- Sn-Al-In-W-O glass (cation ratio Sn:Al:In:W = 37:25:21:17): r2SCAN with HSE06's shift (remark: a learned potential made the glass) theoretical optical gap E_opt from Tauc extrapolation 3.60 eV, index of refraction at 633 nm 1.978
- Si-Ca-Al-O glass (cation ratio Si:Ca:Al = 54:35:11): DFT (r2SCAN) (remark: a learned potential made the glass) static relative permittivity 7.51
- B-doped SiO2 glass (16 cation % B): r2SCAN+rVV10 (remark: a learned potential made the glass) ρ 2.142 g/cm3, E-modulus 55.7 GPa, avg. CN of cations 3.83, bond length averaged over all bonds 1.587 Å, ΔE_form -2.91 eV per atom
- antimony-tellurium-sulfur glass (13 at.% Sb, 60 at.% Te and 27 at.% S): r2SCAN+rVV10 (remark: a learned potential made the glass) ρ 5.147 g/cm3, E-modulus 19.6 GPa, average CN 2.32, bond length averaged over all bonds 2.680 Å, ΔE_form 0.0285 eV per atom
- (Al0.61B0.39)2O3 glass: DFT (r2SCAN) (remark: a learned potential made the glass) static relative permittivity 6.43
- germanium-silicon-arsenic-selenium glass (28 at.% Ge, 10 at.% Si, 10 at.% As and 52 at.% Se): r2SCAN with HSE06's shift (remark: a learned potential made the glass) index of refraction at 1550 nm 2.845
- Si25.2Al16.8O23.2N34.8 glass: r2SCAN+rVV10 (remark: a learned potential made the glass) ρ 2.949 g/cm3, E-modulus 185 GPa, avg. CN of cations 4.10, bond length averaged over all bonds 1.769 Å, ΔE_form -1.85 eV per atom
- Hf13.2Si11.4Al11.1O61.1N3.2 glass: r2SCAN with HSE06's shift (remark: a learned potential made the glass) theoretical optical gap E_opt from Tauc extrapolation 5.39 eV, index of refraction at 633 nm 1.807
- Ta-Hf-Zr-O glass (cation ratio Ta:Hf:Zr = 46:44:10): r2SCAN with HSE06's shift (remark: a learned potential made the glass) theoretical optical gap E_opt from Tauc extrapolation 4.71 eV, index of refraction at 633 nm 2.133
- Sn-Si-In-O glass (cation ratio Sn:Si:In = 56:23:21): DFT (r2SCAN) (remark: a learned potential made the glass) static relative permittivity 12.6
- germanium-silicon-selenium glass (28 at.% Ge, 23 at.% Si and 49 at.% Se): r2SCAN with HSE06's shift (remark: a learned potential made the glass) index of refraction at 1550 nm 2.898
- germanium-antimony-tellurium-selenium glass (14 at.% Ge, 23 at.% Sb, 56 at.% Te and 7 at.% Se): r2SCAN with HSE06's shift (remark: a learned potential made the glass; this method failed a lab check: Tauc gap, between like materials) theoretical optical gap E_opt from Tauc extrapolation 0.672 eV
- germanium-antimony-tellurium-selenium glass (25 at.% Ge, 20 at.% Sb, 24 at.% Te and 31 at.% Se): DFT (r2SCAN) (remark: a learned potential made the glass) static relative permittivity 31.4
- Si34Al4.2O37.1N24.7 glass: DFT (r2SCAN) (remark: a learned potential made the glass) static relative permittivity 5.93
- Hf25.6Zr12.6O32.1N29.6 glass: r2SCAN+rVV10 (remark: a learned potential made the glass) ρ 8.655 g/cm3, E-modulus 169 GPa, avg. CN of cations 5.99, bond length averaged over all bonds 2.149 Å, ΔE_form -2.72 eV per atom
- Si26.4Al13O37.6N23.1 glass: DFT (r2SCAN) (remark: a learned potential made the glass) static relative permittivity 6.92